Compound & Space group & Theory & Result & measured \\
\hline
Cu2FeF9 & P-3m1 & r2SCAN+U & density 3.67 g/cm³; energy above competing phases 26 meV/atom & - \\
tetragonal UNpSe5 & No. 105 & GGA-PBE & density 8.97 g/cm³; energy above competing phases -2 meV/atom; cohesive energy 4.51 eV/atom; states at Fermi level 1.48 per eV per atom & - \\
tetragonal KOH·2H2O & No. 99 & r2SCAN+rVV10 & density 1.96 g/cm³; energy above competing phases -5 meV/atom; cohesive energy 3.61 eV/atom & - \\
cubic TmRu2Sb & No. 225 & r²SCAN & density 11.99 g/cm³; energy above competing phases 107 meV/atom; states at Fermi level 0.046 per eV per atom & - \\
tetragonal CsKTlGa2 & No. 139 & r²SCAN & density 5.14 g/cm³; cohesive energy 2.05 eV/atom & - \\
tetragonal Sr2Cu3O4I2 & No. 139 & r2SCAN+rVV10 & density 5.24 g/cm³; energy above competing phases 27 meV/atom; cohesive energy 4.32 eV/atom & - \\
monoclinic Gd4Cu5Zn3 & No. 6 & GGA-PBE & density 8.27 g/cm³; energy above competing phases 2 meV/atom; cohesive energy 3.28 eV/atom; states at Fermi level 0.66 per eV per atom & - \\
trigonal Tl2SeO4 & No. 164 & r2SCAN+rVV10 & density 7.21 g/cm³; energy above competing phases 7 meV/atom; cohesive energy 3.61 eV/atom & Tl2SeO4 (Pnma): density = 6.875 g/cm³ \\
monoclinic Ba2MnNbO6 & No. 15 & r2SCAN+U & density 6.40 g/cm³; energy above competing phases 2 meV/atom & - \\
cubic PaVF6 & No. 225 & r2SCAN+U & density 4.21 g/cm³; energy above competing phases 35 meV/atom & - \\
orthorhombic RaCaSn & No. 62 & GGA-PBE & density 5.28 g/cm³; cohesive energy 2.74 eV/atom & - \\
orthorhombic Rb2Se3 & No. 36 & GGA-PBE & density 3.79 g/cm³; energy above competing phases -24 meV/atom; cohesive energy 2.69 eV/atom & - \\
CoVO(PO4) & C2/c & r2SCAN+rVV10 & density 4.22 g/cm³; energy above competing phases -5 meV/atom; cohesive energy 5.72 eV/atom & - \\
Sc6Sn2As & P-62m & r²SCAN & density 4.80 g/cm³; energy above competing phases 29 meV/atom; cohesive energy 4.52 eV/atom; states at Fermi level 0.87 per eV per atom & - \\
SiBrF3 & P21 & r2SCAN+rVV10 & density 2.93 g/cm³; energy above competing phases 16 meV/atom; cohesive energy 4.55 eV/atom & - \\
rhombohedral MnMoCl6 & No. 148 & r2SCAN+U & density 3.24 g/cm³; energy above competing phases 45 meV/atom & - \\
TaVC2 & R-3m & r²SCAN & density 10.48 g/cm³; energy above competing phases 62 meV/atom; states at Fermi level 0.35 per eV per atom & - \\
monoclinic CaMnO2(OH)2 & No. 15 & GGA-PBE & density 3.16 g/cm³; energy above competing phases 59 meV/atom; cohesive energy 4.65 eV/atom & - \\
CsAgCdTe2 & I-4m2 & r2SCAN+rVV10 & density 6.10 g/cm³; energy above competing phases -10 meV/atom; cohesive energy 2.78 eV/atom & - \\
monoclinic NaHSe & No. 9 & r²SCAN & density 2.29 g/cm³; cohesive energy 2.68 eV/atom & - \\
monoclinic CaAl2O4 & No. 11 & r²SCAN & density 3.63 g/cm³; energy above competing phases -12 meV/atom; cohesive energy 6.27 eV/atom & CaAl2O4 (P21/c): density = 2.98 g/cm³ (printed as relative density) \\
tetragonal RbCuMnI4 & No. 82 & r2SCAN+U & density 3.92 g/cm³ & - \\
monoclinic Tc2P3 & No. 12 & r²SCAN & density 6.69 g/cm³; energy above competing phases -6 meV/atom; cohesive energy 5.13 eV/atom; states at Fermi level 0.27 per eV per atom & - \\
rhombohedral KAcTe2 & No. 166 & GGA-PBEsol & density 5.41 g/cm³ & - \\